{"compound": "aqueous conversion of [Co(O2)(H2O)5]⁺ (octahedral, quintet, ligand bound by 1 O) to [Co(O2)(H2O)4]⁺ (octahedral, quintet, ligand bound by 2 O)", "system": "balanced by liquid water; ligand, in any protonation state: peroxide", "method": "LC-ωPBE-D3(BJ)/SMD//B3LYP-D4 with no outer waters", "remark": "not checked against measurements; a ligand is largely a radical, so the oxidation state is only formal", "standard Gibbs free energy change at 25 °C [kJ/mol]": 1.5}
{"compound": "aqueous conversion of [Cu(C3H6NO3)(H2O)4]⁺ (octahedral, doublet, ligand bound by 1 amine N and 1 carboxyl O, protonated at alcohol O) to [Cu(C3H6NO3)(H2O)3]⁺ (square pyramidal, doublet, ligand bound by 1 amine N and 1 carboxyl O, protonated at alcohol O)", "system": "balanced by liquid water; ligand, in any protonation state: L-serinate", "method": "ωB97M-V/SMD//B3LYP-D4 with no outer waters", "remark": "not checked against measurements", "standard Gibbs free energy change at 25 °C [kJ/mol]": 0.2}
{"compound": "aqueous conversion of [Fe(C2H3O2)(H2O)5]²⁺ (octahedral, sextet, ligand bound by 1 carboxyl O) to [Fe(C2H4O2)(OH)(H2O)4]²⁺ (octahedral, sextet, ligand bound by 1 carboxyl O, protonated at carboxyl O)", "system": "balanced by liquid water; ligand, in any protonation state: acetate", "method": "ωB97M-V/SMD//B3LYP-D4 with 12 explicit outer waters and a learned potential's vibrations", "remark": "not checked against measurements; unsure by about 10 kJ/mol", "standard Gibbs free energy change at 25 °C [kJ/mol]": 7.0}
{"compound": "aqueous conversion of [W(OH)5(H2O)]⁻ (distorted octahedral, triplet) to [WO(OH)3]⁻ (square planar, singlet)", "system": "balanced by liquid water", "method": "LC-ωPBE-D3(BJ)/SMD//B3LYP-D4 with no outer waters", "remark": "not checked against measurements", "standard Gibbs free energy change at 25 °C [kJ/mol]": 28.3}
{"compound": "the aqueous conversion of [Ni(C2H6NO)(H2O)4]⁺ (octahedral, triplet, ligand bound by 1 alcohol O and 1 amine N) to [Ni(C2H7NO)(OH)(H2O)3]⁺ (octahedral, triplet, ligand bound by 1 alcohol OH and 1 amine N, protonated at coordinated alcohol O)", "system": "balanced by liquid water; ligand, in any protonation state: ethanolamine", "method": "LC-ωPBE-D3(BJ)/SMD//B3LYP-D4 with no outer waters", "remark": "not checked against measurements", "standard Gibbs free energy change at 25 °C [kJ/mol]": 5.7}
{"compound": "aqueous conversion of [Co(C3H2O4)2(H2O)2]²⁻ (octahedral, quartet, ligand bound by 4 carboxyl O) to [Co(C3H2O4)2(H2O)3]²⁻ (octahedral, quartet, ligand bound by 3 carboxyl O)", "system": "balanced by liquid water; ligand, in any protonation state: malonate", "method": "r2SCAN-D4/SMD//B3LYP-D4 with no outer waters", "remark": "not checked against measurements", "standard Gibbs free energy change at 25 °C [kJ/mol]": 12.0}
{"compound": "aqueous conversion of [Hf(CO3)(OH)2(H2O)3] (pentagonal bipyramidal, singlet, ligand bound by 2 O) to [Hf(CO3)(OH)2(H2O)2] (trigonal prismatic, singlet, ligand bound by 2 O)", "system": "balanced by liquid water; ligand, in any protonation state: carbonate", "method": "LC-ωPBE-D3(BJ)/SMD//B3LYP-D4 with no outer waters", "remark": "not checked against measurements", "standard Gibbs free energy change at 25 °C [kJ/mol]": 7.5}
{"compound": "aqueous conversion of [ZrCl(OH)2(H2O)3]⁺ (distorted octahedral, singlet) to [ZrCl(OH)2(H2O)5]⁺ (dodecahedral, singlet)", "system": "balanced by liquid water", "method": "ωB97M-V/SMD//B3LYP-D4 with no outer waters", "remark": "not checked against measurements", "standard Gibbs free energy change at 25 °C [kJ/mol]": 25.8}
{"compound": "aqueous conversion of [YF5(H2O)]²⁻ (octahedral, singlet) to [YF5(H2O)2]²⁻ (pentagonal bipyramidal, singlet)", "system": "balanced by liquid water", "method": "r2SCAN-D4/SMD//B3LYP-D4 with no outer waters", "remark": "not checked against measurements", "standard Gibbs free energy change at 25 °C [kJ/mol]": 8.4}
{"compound": "aqueous conversion of [ZrCl2(OH)3(H2O)]⁻ (octahedral, singlet) to [ZrCl2(OH)3(H2O)2]⁻ (pentagonal bipyramidal, singlet)", "system": "balanced by liquid water", "method": "ωB97M-V/SMD//B3LYP-D4 with no outer waters", "remark": "not checked against measurements", "standard Gibbs free energy change at 25 °C [kJ/mol]": 31.7}
{"compound": "the aqueous conversion of [Fe(C2H3O2)2(H2O)4]⁺ (octahedral, sextet, ligand bound by 2 carboxyl O) to [Fe(C2H3O2)2(H2O)3]⁺ (octahedral, sextet, ligand bound by 3 carboxyl O)", "system": "balanced by liquid water; ligand, in any protonation state: acetate", "method": "r2SCAN-D4/SMD//B3LYP-D4 with no outer waters", "remark": "not checked against measurements", "standard Gibbs free energy change at 25 °C [kJ/mol]": 4.1}
{"compound": "the aqueous conversion of [Ni(C2O4)(OH)(H2O)3]⁻ (octahedral, triplet, ligand bound by 2 carboxyl O) to [Ni(C2O4)(OH)(H2O)2]⁻ (square pyramidal, triplet, ligand bound by 2 carboxyl O)", "system": "balanced by liquid water; ligand, in any protonation state: oxalate", "method": "ωB97M-V/SMD//B3LYP-D4 with no outer waters", "remark": "not checked against measurements", "standard Gibbs free energy change at 25 °C [kJ/mol]": 13.5}
{"compound": "aqueous conversion of [Ag(C6H5N3)(H2O)3]⁺ (roughly tetrahedral, singlet, ligand bound by 1 ring N, protonated at ring N) to [Ag(C6H5N3)(H2O)]⁺ (linear, singlet, ligand bound by 1 ring N, protonated at ring N)", "system": "balanced by liquid water; ligand, in any protonation state: benzotriazole", "method": "LC-ωPBE-D3(BJ)/SMD//B3LYP-D4 with no outer waters", "remark": "not checked against measurements; a structure keeps a stray imaginary mode", "standard Gibbs free energy change at 25 °C [kJ/mol]": -35.1}
{"compound": "aqueous conversion of [Fe(C3H4N2)(OH)(H2O)4]⁺ (octahedral, quintet, ligand bound by 1 ring N, protonated at ring N) to [Fe(C3H4N2)(OH)(H2O)3]⁺ (trigonal bipyramidal, quintet, ligand bound by 1 ring N, protonated at ring N)", "system": "balanced by liquid water; ligand, in any protonation state: imidazole", "method": "ωB97M-V/SMD//B3LYP-D4 with no outer waters", "remark": "not checked against measurements", "standard Gibbs free energy change at 25 °C [kJ/mol]": -8.5}
{"compound": "aqueous conversion of [Ce(O2)(H2O)6]²⁺ (dodecahedral, singlet, ligand bound by 2 O) to [Ce(O2)(H2O)7]²⁺ (tricapped trigonal prismatic, singlet, ligand bound by 2 O)", "system": "balanced by liquid water; ligand, in any protonation state: peroxide", "method": "ωB97M-V/SMD//B3LYP-D4 with 12 explicit outer waters and a learned potential's vibrations", "remark": "not checked against measurements; unsure by about 10 kJ/mol", "standard Gibbs free energy change at 25 °C [kJ/mol]": 11.0}
{"compound": "aqueous conversion of [HfCl4(H2O)2] (octahedral, singlet) to [HfCl4(H2O)3] (pentagonal bipyramidal, singlet)", "system": "balanced by liquid water", "method": "r2SCAN-D4/SMD//B3LYP-D4 with no outer waters", "remark": "not checked against measurements", "standard Gibbs free energy change at 25 °C [kJ/mol]": 15.8}
{"compound": "aqueous conversion of [Hg(C3H4N2)(H2O)5]²⁺ (distorted octahedral, singlet, ligand bound by 1 ring N, protonated at ring N) to [Hg(C3H4N2)(H2O)3]²⁺ (seesaw, singlet, ligand bound by 1 ring N, protonated at ring N)", "system": "balanced by liquid water; ligand, in any protonation state: pyrazole", "method": "ωB97M-V/SMD//B3LYP-D4 with no outer waters", "remark": "not checked against measurements", "standard Gibbs free energy change at 25 °C [kJ/mol]": 2.7}
{"compound": "aqueous conversion of [Zn(C2O4)(H2O)4] (octahedral, singlet, ligand bound by 2 carboxyl O) to [Zn(C2O4)(H2O)2] (tetrahedral, singlet, ligand bound by 2 carboxyl O)", "system": "balanced by liquid water; ligand, in any protonation state: oxalate", "method": "ωB97M-V/SMD//B3LYP-D4 with no outer waters", "remark": "not checked against measurements", "standard Gibbs free energy change at 25 °C [kJ/mol]": 22.3}
{"compound": "aqueous conversion of [TeO2F2(OH)2]²⁻ (octahedral, singlet) to [TeO3F2]²⁻ (trigonal bipyramidal, singlet)", "system": "balanced by liquid water", "method": "LC-ωPBE-D3(BJ)/SMD//B3LYP-D4 with no outer waters", "remark": "not checked against measurements", "standard Gibbs free energy change at 25 °C [kJ/mol]": -1.1}
{"compound": "aqueous conversion of [SbCl(OH)2] (trigonal pyramidal, singlet) to [SbCl(OH)2(H2O)] (seesaw, singlet)", "system": "balanced by liquid water", "method": "LC-ωPBE-D3(BJ)/SMD//B3LYP-D4 with no outer waters", "remark": "not checked against measurements", "standard Gibbs free energy change at 25 °C [kJ/mol]": 7.2}
{"compound": "aqueous conversion of [Al(C5H8NO4)(OH)(H2O)4]⁺ (octahedral, singlet, ligand bound by 1 carboxyl O, protonated at amine N) to [Al(C5H8NO4)(OH)(H2O)3]⁺ (octahedral, singlet, ligand bound by 2 carboxyl O, protonated at amine N)", "system": "balanced by liquid water; ligand, in any protonation state: L-glutamate", "method": "PBE0-D3(BJ)/SMD//B3LYP-D4 with no outer waters", "remark": "not checked against measurements", "standard Gibbs free energy change at 25 °C [kJ/mol]": 7.1}
{"compound": "the aqueous conversion of [Co(NH3)4(H2O)2]²⁺ (octahedral, quartet) to [Co(NH3)4(H2O)2]²⁺ (octahedral, doublet)", "method": "r2SCAN-D4/SMD//B3LYP-D4 with no outer waters", "remark": "not checked against measurements", "standard Gibbs free energy change at 25 °C [kJ/mol]": 10.8}
{"compound": "aqueous conversion of [Ta(C3H6NO3)(OH)4] (octahedral, singlet, ligand bound by 1 alcohol O and 1 carboxyl O, protonated at amine N) to [Ta(C3H5NO3)(OH)3] (octahedral, singlet, ligand bound by 1 alcohol O, 1 amine N and 1 carboxyl O)", "system": "balanced by liquid water; ligand, in any protonation state: L-serinate", "method": "PBE0-D3(BJ)/SMD//B3LYP-D4 with no outer waters", "remark": "not checked against measurements", "standard Gibbs free energy change at 25 °C [kJ/mol]": -10.4}
{"compound": "aqueous conversion of [Zr(C3H2O4)(OH)2(H2O)3] (distorted pentagonal bipyramidal, singlet, ligand bound by 2 carboxyl O) to [Zr(C3H3O4)(OH)3(H2O)2] (octahedral, singlet, ligand bound by 1 carboxyl O, protonated at carboxyl O)", "system": "balanced by liquid water; ligand, in any protonation state: malonate", "method": "r2SCAN-D4/SMD//B3LYP-D4 with no outer waters", "remark": "not checked against measurements", "standard Gibbs free energy change at 25 °C [kJ/mol]": 7.5}
{"compound": "aqueous conversion of [CeF5(H2O)2]⁻ (pentagonal bipyramidal, singlet) to [CeF5]⁻ (trigonal bipyramidal, singlet)", "system": "balanced by liquid water", "method": "LC-ωPBE-D3(BJ)/SMD//B3LYP-D4 with no outer waters", "remark": "not checked against measurements", "standard Gibbs free energy change at 25 °C [kJ/mol]": -14.9}
{"compound": "aqueous conversion of [Ta(SO4)2(OH)(H2O)3] (dodecahedral, singlet, ligand bound by 4 sulfuryl O) to [Ta(SO4)2(OH)(H2O)4] (pentagonal bipyramidal, singlet, ligand bound by 2 sulfuryl O)", "system": "balanced by liquid water; ligand, in any protonation state: sulfate", "method": "ωB97M-V/SMD//B3LYP-D4 with no outer waters", "remark": "not checked against measurements", "standard Gibbs free energy change at 25 °C [kJ/mol]": 14.2}
{"compound": "the aqueous conversion of [Zr(C3H2O4)2(H2O)4] (square antiprismatic, singlet, ligand bound by 4 carboxyl O) to [Zr(C3H2O4)2(H2O)3] (capped trigonal prismatic, singlet, ligand bound by 4 carboxyl O)", "system": "balanced by liquid water; ligand, in any protonation state: malonate", "method": "PBE0-D3(BJ)/SMD//B3LYP-D4 with no outer waters", "remark": "not checked against measurements", "standard Gibbs free energy change at 25 °C [kJ/mol]": -11.8}
{"compound": "the aqueous conversion of [Fe(OH)3(H2O)3] (distorted octahedral, sextet) to [Fe(OH)3(H2O)] (tetrahedral, sextet)", "system": "balanced by liquid water", "method": "LC-ωPBE-D3(BJ)/SMD//B3LYP-D4 with no outer waters", "remark": "not checked against measurements", "standard Gibbs free energy change at 25 °C [kJ/mol]": -29.6}
{"compound": "aqueous conversion of [CeF4(H2O)4] (dodecahedral, singlet) to [CeF4(H2O)2] (octahedral, singlet)", "system": "balanced by liquid water", "method": "PBE0-D3(BJ)/SMD//B3LYP-D4 with no outer waters", "remark": "not checked against measurements", "standard Gibbs free energy change at 25 °C [kJ/mol]": -21.2}
{"compound": "aqueous conversion of [Si(C6H6O7)(OH)3]⁻ (trigonal bipyramidal, singlet, ligand bound by 1 alcohol O and 1 carboxyl O, protonated at carboxyl O ×2) to [Si(C6H5O7)(OH)2]⁻ (tetrahedral, singlet, ligand bound by 1 alcohol O and 1 carboxyl O, protonated at carboxyl O)", "system": "balanced by liquid water; ligand, in any protonation state: citrate", "method": "ωB97M-V/SMD//B3LYP-D4 with no outer waters", "remark": "not checked against measurements", "standard Gibbs free energy change at 25 °C [kJ/mol]": 4.1}
{"compound": "the aqueous conversion of [Co(HO2)(OH)(H2O)4] (octahedral, quartet, ligand bound by 1 O, protonated at O) to [Co(HO2)(OH)(H2O)3] (trigonal bipyramidal, quartet, ligand bound by 1 O, protonated at O)", "system": "balanced by liquid water; ligand, in any protonation state: peroxide", "method": "PBE0-D3(BJ)/SMD//B3LYP-D4 with no outer waters", "remark": "not checked against measurements", "standard Gibbs free energy change at 25 °C [kJ/mol]": -12.3}
{"compound": "aqueous conversion of [Zn(C6H5O3)(H2O)4]⁺ (octahedral, singlet, ligand bound by 1 carbonyl O and 1 phenolic O) to [Zn(C6H5O3)(H2O)3]⁺ (trigonal bipyramidal, singlet, ligand bound by 1 carbonyl O and 1 phenolic O)", "system": "balanced by liquid water; ligand, in any protonation state: maltolate", "method": "r2SCAN-D4/SMD//B3LYP-D4 with no outer waters", "remark": "not checked against measurements", "standard Gibbs free energy change at 25 °C [kJ/mol]": 4.9}